Simulation summary

| crystal | symmetry | case | theory | remark | E_f [eV per atom] |
|---|---|---|---|---|---|
| NbHf2Te6 | C2/m | - | r2SCAN+D3(BJ) | - | -0.8 |
| PtCaGe | P213 | - | HSE06 | - | -0.9 |
| Ni2Pt3Co2Fe | P4mm | - | r2SCAN+rVV10 | doubtful: it includes the strain energy of another functional's geometry | -0.1 |
| Pt2Pd3Mn | C2 | - | r2SCAN | not the ground state | -0.3 |
| PdNiSi2 | P21/m | - | SevenNet-0 (machine-learned potential) | - | -0.5 |
| NiNbAs | Pnma | - | PET-OMat-S (machine-learned potential) | - | -0.5 |
| Pb3S2Se | P21/m | - | HSE06 | doubtful: it includes the strain energy of another functional's geometry | -0.6 |
| Zr4AsSe3S2 | C2/m | - | SevenNet-0 (machine-learned potential) | - | -1.4 |
| Cd4O2SeS | I-4 | - | r2SCAN | - | -0.9 |
| Zn3Sr3BaF14 | P31m | - | r2SCAN | - | -3.5 |
| Nb2HfSe6 | C2/m | 2D slab, thickness 1 layer | HSE06+D3(BJ) | doubtful: it includes the strain energy of another functional's geometry | -0.9 |
| GaZnScCa | F-43m | - | PBEsol | - | -0.4 |
| Ga4B2As3Sb3 | P3m1 | - | vdW-DF-cx | doubtful: it includes the strain energy of another functional's geometry | 0.2 |
| CaBa2B2S6 | C2/m | - | MS2 | doubtful: it includes the strain energy of another functional's geometry | -1.5 |
| Al2AgCo | P-3m1 | - | r2SCAN-L | doubtful: it includes the strain energy of another functional's geometry | -0.2 |
| NbTaZr4Si4 | P4/m | - | SevenNet-l3i5 (machine-learned potential) | - | -0.8 |